First-principles data

DD-PBE0 on HSE06 geometries run on GaAs, Ir interstitial, charge +2, spin 1/2, about Cs symmetry, nucleus: As with 4 Ga at 2.45 to 2.46 Å, 6.19 Å from the atom with the most spin, mean of 2 alike (remark: the isotropic part lacks core polarization) finished: isotropic part of the ⁷⁵As hyperfine interaction = 37.5 MHz, ⁷⁵As dipolar hyperfine coupling A_dip (A∥ = A_iso + 2A_dip) = 6.76 MHz